DFT results

Se2S in C2, at 300 K by r²SCAN+rVV10 -> lattice thermal conductivity κL 1.8 W/m·K, lattice thermal conductivity without isotope scattering 1.8 W/m·K, lattice thermal conductivity at a crystallite size of 100 nm 1.5 W/m·K, lattice contribution to the thermal diffusivity 1.2 mm²/s, CV per unit volume 1.49 MJ/(m³ K), heat-capacity-weighted anharmonic phonon linewidth as a percentage of frequency 3.0
BaAg2GeSe3S in P1, No. 1 by r²SCAN+rVV10 -> mean onsite force constant of the silver atoms 52 N/m, mean onsite force constant of the barium atoms 59 N/m, mean onsite force constant of the germanium atoms 227 N/m, mean onsite force constant of the selenium atoms 111 N/m, mean onsite force constant of the sulfur atoms 115 N/m
TlClO3 in R3m, No. 160 by r²SCAN -> electron–LO-phonon coupling constant αe 5.67, Fröhlich electron-phonon coupling parameter for holes 12.9, effective LO phonon energy ħω_LO 22 meV
YGe3 in Cmcm, No. 63, at 300 K by r²SCAN -> median phonon MFP for thermal transport 4.3 nm, thermal-conductivity-weighted median phonon group velocity 2.0 km s⁻¹, median lifetime of heat-carrying phonons 2.8 ps